Measurements on the (111) surface of Ni (Fm-3m) find a work function of 5.22 eV (fcc, single crystal, (111) face, thermionic emission). According to DFT-LDA, a (111)-oriented fcc nickel surface (12.2 Å thick film) has a work function Φ of 5.1 eV.
According to DFT-LDA, a free-standing 2D crystal of trigonal NbSSe [P-3m1] (2-layer) has a work function Φ of 5.9 eV.
At the DFT (PBE) level, a (11-20)-oriented rhombohedral WVCN surface [R3m] (7.5 Å thick film) shows a work function Φ of 4.2 eV.
According to DFT (PBE), a (111)-oriented cubic Al$_{3}$Rh surface [Pm-3m] (6.7 Å thick film) has a work function Φ of 4.5 eV.
Experiment gives CuO (tenorite, C2/c) a work function of 5.3 eV. According to PBE+D3(BJ), the (101) surface of tetragonal CuO (cupric oxide) [P4$_{2}$/mmc] (7.7 Å thick film) has a work function Φ of 5.4 eV.
According to PBE+rVV10L, a sheet of Ti3SnS8 [P-3m1] (1 layer) has a work function Φ of 6.0 eV.
According to r²SCAN+D4, a free-standing 2D crystal of rhombohedral BiAgPCl [R3m] (3-layer) (remark: doubtful) has a work function Φ of 3.5 eV.
At the DFT (PBEsol) level, the (001) surface of Nb2VCN2 [I4/mmm] (13.4 Å film) shows a work function Φ of 3.3 eV.
At the DFT (PBE) level, a (001)-oriented slab of Rh (rhodium metal) (approximately 12 Å thick, with Co on the outermost Rh sites) shows a work function Φ of 4.4 eV.
According to r2SCAN meta-GGA, a (10-10)-oriented hexagonal GaTi$_{2}$ surface [P6$_{3}$/mmc] (15.5 Å thick film) has a work function Φ of 3.9 eV.
At the DFT (PBE) level, a (110)-oriented slab of CuAl$_{2}$ (approximately 12 Å thick, with Sn on the outermost Al sites) shows a work function Φ of 4.2 eV.
According to DFT (PBE), a (001) film of LaC2 (about 13 Å thick) has a work function Φ of 3.9 eV.
As measured, SiC (4H, P63mc) has a work function of 4.5 eV. At the DFT (PBE) level, the (010) surface of monoclinic SiC (silicon carbide) [Cm] (7.0 Å thick film) shows a work function Φ of 4.7 eV.
According to DFT-LDA, a (110)-oriented tetragonal LaB$_{5}$C surface [P4mm] (14.7 Å thick film) has a work function Φ of 4.9 eV.
At the DFT (PBE) level, the (001) surface of Pd2Ni3 [C2/m] (10.9 Å film) shows a work function Φ of 4.8 eV.
According to r2SCAN meta-GGA, a (100)-oriented slab of WTa (roughly 8 angstroms thick) has a work function Φ of 4.0 eV.
According to PW91, a (010)-oriented monoclinic Ni$_{2}$GeSi surface [P2$_{1}$/m] (10.1 Å thick film) has a work function Φ of 4.8 eV.
According to DFT (PBEsol), a (100)-oriented orthorhombic RuMnP$_{2}$ surface [Pmn2$_{1}$] (8.9 Å thick film) (remark: doubtful) has a work function Φ of 4.8 eV.
At the PBE+D3(BJ) level, a free-standing 2D crystal of tetragonal FeCa$_{2}$O$_{3}$Cl [P4/nmm] (2-layer) shows a work function Φ of 4.7 eV.
According to DFT (PBEsol), a (010)-oriented orthorhombic MoTi$_{3}$N$_{2}$ surface [Imm2] (8.3 Å thick film) has a work function Φ of 3.6 eV.
At the DFT (PBEsol) level, a (100)-oriented orthorhombic Ti$_{2}$CSi surface [Pmn2$_{1}$] (7.5 Å thick film) shows a work function Φ of 3.5 eV.
At the DFT (PBE) level, a (100) film of Y3Ag2 (about 8 Å thick, with Cu for the outermost Ag) shows a work function Φ of 3.3 eV.
According to DFT (PBEsol), a zinc atom occupying a gallium lattice site in a sheet of AlGaTe$_{2}$ (-0.8% in-plane biaxial strain, 1 in 9 substituted) (remark: doubtful) has a work function Φ of 5.2 eV.
Measurements on NiSi (Pnma) find a work function of 4.82 eV. According to vdW-DF-C09, the (100) surface of orthorhombic NiSi (nickel monosilicide) [Pmmn] (10.4 Å thick film) has a work function Φ of 4.6 eV.
At the DFT (PBEsol) level, a (100)-oriented slab of CuAl (approximately 9 Å thick, with Ni on the outermost Al sites) shows a work function Φ of 4.6 eV.
According to PBE+D3(BJ), a free-standing 2D crystal of monoclinic SnVS$_{3}$Se [Cm] (1-layer-thick film) has a work function Φ of 5.6 eV.
At the DFT (PBE) level, a (10-10)-oriented slab of Hg$_{2}$Na (roughly 14 angstroms thick) shows a work function Φ of 3.8 eV.
According to DFT (PBEsol), a (010)-oriented orthorhombic NbTiO$_{4}$ surface [Cmmm] (6.8 Å thick film) has a work function Φ of 4.3 eV.
According to DFT (PBEsol), a (110)-oriented orthorhombic NiCoFe$_{2}$ surface [Pmmm] (4.0 Å thick film) has a work function Φ of 4.9 eV.
At the DFT-LDA level, a (100)-oriented slab of NiGe (nickel germanide) (roughly 8 angstroms thick) shows a work function Φ of 4.9 eV.
According to DFT (PBE), a (001) film of TiC (about 11 Å thick, with V for the outermost Ti) has a work function Φ of 4.2 eV.
At the DFT (PBEsol) level, a (010)-oriented orthorhombic NbTiGe$_{2}$ surface [Cmmm] (7.0 Å thick film) shows a work function Φ of 4.0 eV.